Compound, Space group, System, Functional, E_b (lowest direct exciton) [eV], E_opt (first bright exciton) [eV]
BCl, P42/nmc, at 0.5 GPa, HSE06+BSE, 2.335, 3.207